Calculated properties

## amorphous SiO2 with a surface OH density of 4.1 nm⁻², band of the symmetric C-H stretch of CH3 bonded to O (3 modes per cell) at the reacting site after the step O-H* + Si(nPr)(OMe)3 → O-Si(OMe)3* + C3H8, lateral cell size 1.5 nm²
r²SCAN+rVV10 results
remark: not checked against measurements; one small patch, and a learned potential made the glass; the product may have lower forms
infrared intensity (per cell, field normal to the surface): 17 km/mol